Simulation summary

| compound | symmetry | method | mean distance from Sc to its 6 nearest neighbours [Å] | mean distance from Al to its 6 nearest neighbours [Å] |
|---|---|---|---|---|
| YSc4AlN6 | Pm, #6 | DFT (PBEsol) | 2.241 | 2.196 |